DFT results

formula  symmetry  system  functional  remark  energy of formation [eV/atom]  lab value
α-manganese monoselenide  -  -  DFT-r2SCAN  not the ground state  -0.87  formation enthalpy = -154.81 kJ/mol
AuCu2  Cmcm  -  MACE-MPA-0 (machine-learned potential)  -  -0.04  -
Sr2MgH6  P-3m1  -  DFT-r2SCAN  -  -0.54  -
MnCoFe2Al8  P4/mmm  superlattice, 1/1 stacking  DFT-r2SCAN  doubtful  -0.28  -
MgAlY6C2  P4/mmm  superlattice, 1/1 stacking  r²SCAN+D3(BJ)-ATM  -  -0.46  -
SrMgSb  I4/mmm  -  PET-OMat-S (machine-learned potential)  -  -0.72  -
CoNiAlSi2  P2/m  superlattice, 1/1 stacking  DFT-r2SCAN  -  -0.48  -
Ti2Zn3Rh3  R-3m  superlattice, 1/1 stacking  DFT (LDA)  doubtful: it includes the strain energy of another functional's geometry  -0.42  -
BaS3 (barium trisulfide)  Aea2  -  DFT-PBEsol  -  -1.11  -
MnCoN2  P-4m2  superlattice, 1/1 stacking  optB86b-vdW  doubtful: it includes the strain energy of another functional's geometry  -0.34  -
ordered Cs0.5Rb0.5BrCl2  R-3m  superlattice, 1/1 stacking  DFT-HSE06  -  -1.11  -
TaFeNi2  P4/mmm  -  DFT (LDA)  -  -0.32  -